Computed values

At the DFT (r2SCAN) level, tin ditelluride (SnTe₂) (space group #166) shows a density of electronic states g(E) within roughly 0.2 eV on either side of the Fermi level of 0.528 states/eV per atom and an average electron speed at the Fermi level of 5.001 10⁵ m/s.